AgRh2Sr6 [P-31m] by HSE06 hybrid DFT (remark: doubtful: it includes the strain energy of another functional's geometry) → formation energy per atom -0.21 eV per atom
MnTi4Se8 [F-43m] by GGA-PBEsol → formation energy per atom -1.01 eV per atom
KZnP [P63/mmc] by PBEsol+D3(BJ) → formation energy per atom -0.41 eV per atom
AtCl3 [Cmc21] by rVV10 → formation energy per atom -0.55 eV per atom